First-principles data

* triclinic MgTiO3 in P-1, (001) surface, 10.1 Å slab: r2SCAN+D3(BJ) ionization potential 7.31 eV
* monoclinic RbZnI3 in C2/m, (001) surface, 11.7 Å slab: EV93 ionization potential 5.70 eV